2H-molybdenum diselenide, point defect As<sub>i</sub> / DD-RSH-CAM / As–Se nearest-neighbour bond length for charge +3 2.57 Å / As–Se nearest-neighbour bond length for charge +2 2.57 Å / As–Se nearest-neighbour bond length for charge 0 2.18 Å / As–Se nearest-neighbour bond length for charge -1 2.17 Å
2H-tungsten diselenide, point defect As<sub>i</sub> / DD-RSH-CAM / As–Se nearest-neighbour bond length for charge +2 2.58 Å / As–Se nearest-neighbour bond length for charge 0 2.17 Å / As–Se nearest-neighbour bond length for charge -1 2.18 Å